DFT results

Task: estimate the HSE06 result for CsBrF (101) (I4/mmm) (outermost layer Cs, subsurface F, from the bulk band edges).
Answer: E_vac − E_VBM 6.2 eV

Task: estimate the r2SCAN+U+rVV10 result for CoC₈O₄F₄·4H₂O (1-10) (P-1) (outermost layer a half-occupied layer of O, subsurface H, from the bulk band edges).
Answer: E_vac − E_VBM 6.2 eV

Q: What does HSE06 give for C₁₂H₁₂CdO₆ (011) (C222₁) (outermost layer H, subsurface HO, from the bulk band edges)?
A: The E_vac − E_VBM is 6.2 eV.

Task: estimate the HSE06 result for Sr₃Te₂Se (10-10) (P-3m1) (outermost layer Sr (out of SrTe), subsurface Te (out of SrTe) and SrSe, from the bulk band edges).
Answer: E_vac − E_VBM 3.2 eV

Task: estimate the HSE06 result for InVO₄ (110) (Cmcm) (outermost layer a half-occupied layer of In, subsurface O, from the bulk band edges).
Answer: E_vac − E_VBM 8.5 eV

Task: estimate the HSE06 result for KNH₂ (111) (P2₁/m) (outermost layer H, subsurface N, from the bulk band edges).
Answer: E_vac − E_VBM 3.9 eV

Q: What does HSE06 give for Cu₂ZnSiS₄ (010) (Pmn2₁) (outermost layer Cu₂S₂, subsurface SiS, from the bulk band edges)?
A: The E_vac − E_VBM is 5.7 eV.

Q: What does r2SCAN give for Al(IO₃)₃ (10-10) (P6₃) (outermost layer O, subsurface O, I and O, from the bulk band edges)?
A: The E_vac − E_VBM is 8.7 eV.